## GaEt3 adsorbed on 4H-SiC(0001), with one OH on each top Si atom, adsorbed as the whole molecule, 1.02 per square nanometre
r2SCAN+rVV10 results
remark: an idealized termination
nearest nonbonded approach of adsorbate Ga to surface O: 2.87 Å